- hexagonal Fe2Ge [P-62m]: PET-OMat-S (machine-learned potential) ΔE_f -0.05 eV/atom
- hexagonal Y3RhAg2Ga3 [P-62m]: rVV10 (remark: doubtful: it includes the strain energy of another functional's geometry) ΔE_f -0.54 eV/atom
- CaAl2O4 [P21/m]: WC (remark: doubtful: it includes the strain energy of another functional's geometry) ΔE_f -3.11 eV/atom; vs experimental value: CaAl2O4 (P21/c): formation enthalpy -560 kcal/mol (298 K)
- hexagonal Hf6Sn2Ge [P-62m]: HSE (remark: doubtful: it includes the strain energy of another functional's geometry) ΔE_f -0.54 eV/atom
- K2NaZnF6 [Fm-3m]: GGA-PBEsol ΔE_f -2.40 eV/atom
- monoclinic Zr3SiGe2 [C2/c]: r²SCAN ΔE_f -0.90 eV/atom
- orthorhombic CsKZnSn [Ama2]: HSE (remark: doubtful: it includes the strain energy of another functional's geometry) ΔE_f -0.18 eV/atom
- hexagonal Sc2SbSe [P-6m2]: r²SCAN ΔE_f -1.47 eV/atom
- Ni4Cu5 [I4/mmm]: r²SCAN ΔE_f 0.05 eV/atom
- trigonal SnGeTe3 [P-31m]: LDA (remark: doubtful: it includes the strain energy of another functional's geometry) ΔE_f -0.10 eV/atom
- CuSnBiTe3 [P21/m]: GGA-PBEsol ΔE_f -0.14 eV/atom
- Y2InN [Cmcm]: TM (remark: doubtful: it includes the strain energy of another functional's geometry) ΔE_f -1.16 eV/atom
- tetragonal Ba4SbBiO [I4mm]: r²SCAN ΔE_f -1.75 eV/atom
- monoclinic MoVSe2Te2 [Pm]: rVV10 ΔE_f -0.37 eV/atom
- orthorhombic KRbCo4Se4 [Cmmm]: AM05 (remark: doubtful: it includes the strain energy of another functional's geometry) ΔE_f -0.47 eV/atom
- tetragonal Ti2Co [I4/mmm]: GGA-PBEsol ΔE_f -0.31 eV/atom
- cubic Fe4SiGe3 [Im-3m]: MACE-MPA-0 (machine-learned potential) ΔE_f -0.07 eV/atom
- trigonal Li2NbF6 [P-31m]: LDA (remark: doubtful: it includes the strain energy of another functional's geometry) ΔE_f -3.26 eV/atom
- monoclinic LiAgHgSiSe4 [Pc]: GGA-PBEsol ΔE_f -0.48 eV/atom
- WAs2 [Cmc21]: PET-OMat-S (machine-learned potential) ΔE_f 0.02 eV/atom
- hexagonal Co4Fe3Ni [P-6m2]: GGA-PBEsol ΔE_f 0.06 eV/atom
- hexagonal LaZnAsN [P63mc]: r2SCAN+SOC (remark: doubtful: it includes the strain energy of another functional's geometry) ΔE_f -0.87 eV/atom
- tetragonal Zr4PtCu [P4/mmm]: r2SCAN+SOC (remark: doubtful: it includes the strain energy of another functional's geometry) ΔE_f -0.44 eV/atom
- tetragonal AgCuIn2Se4 [I-42m]: r²SCAN ΔE_f -0.54 eV/atom
- rhombohedral SrBi2HfO6 [R3]: GGA-PBEsol ΔE_f -2.32 eV/atom
- monoclinic La2HFCl4 [C2/m]: PBEsol+D3(BJ) (remark: doubtful: it includes the strain energy of another functional's geometry) ΔE_f -2.62 eV/atom
- monoclinic SnGa4S7 [Pc]: GGA-PBEsol ΔE_f -0.67 eV/atom
- Cs2YbBr4 [I4/mmm]: PET-OMat-S (machine-learned potential) ΔE_f -1.78 eV/atom
- monoclinic In4As3PS8Se8 [C2]: GGA-PBEsol ΔE_f -0.20 eV/atom
- monoclinic Cd5STe4 [C2/m]: GGA-PBEsol ΔE_f -0.30 eV/atom
- monoclinic LaAu3Ge [Cm]: r²SCAN (remark: doubtful: it includes the strain energy of another functional's geometry) ΔE_f -0.62 eV/atom
- tetragonal Rh8InGaAl6 [I4/mmm]: r²SCAN ΔE_f -1.00 eV/atom